First-principles data

Compound	Space group	System	Functional	Remark	Result
AsBiTe4Tl2	P2/m, monoclinic	substitutional silicon on the arsenic site, 1 out of 4	LDA	-	theoretical gap between filled and empty levels 0.000 eV
Ba2PtAs2	C2/m	(010) surface, 8.5 Å film	r2SCAN	-	mean distance to the nearest neighbour 2.757 Å; distance between the film's outermost nuclei 6.878 Å; shortest distance between two atoms 2.435 Å
Ba2SeTe	Pmmn	(001) surface, 9.6 Å film	GW (G0W0@PBE)	-	theoretical band gap 3.0 eV
NbS5Te3W3	P3m1, trigonal	-	LDA	-	density of states within about 0.4 eV of the Fermi level 0.285 states/eV per atom
Li2RaSiS4	I-42m	(100) surface, 13.2 Å film	N12	doubtful: it includes the strain energy of another functional's geometry	surface energy 0.4 J/m2
Cs3NbO8	I-42m	neutral Cs vacancy (8-fold site), 24-atom cell	r2SCAN	-	net spin moment of the cell 1 μB; largest spin moment on one atom 0.086 μB
TmPd2Si2	I4/mmm	(100) surface, 6.1 Å film	PBEsol	-	work function 4.1 eV
CaCuLaPd	Amm2, orthorhombic	substitutional yttrium on the lanthanum site, 1 out of 6	r²SCAN+SOC	-	density of states within about 0.4 eV of the Fermi level 0.634 states/eV per atom
Ba2CoN2	I4/mmm, tetragonal	-	LDA	-	net moment 0.2 μB/atom
AsCsZn	P-6m2, hexagonal	-	r²SCAN+SOC	-	hole mass (harmonic mean over directions) 0.178 m_e
rock-salt ScP	Fm-3m	S substituting for P, 1 in 27	r2SCAN	-	lattice constant a 5.316 Å; mean distance from the doped site to its 6 nearest neighbours 2.691 Å; change in volume per atom -0.140 %
BCuSc	Cmcm, orthorhombic	(100)-oriented surface, d_slab = 6.8 Å	LDA	-	work function 4.2 eV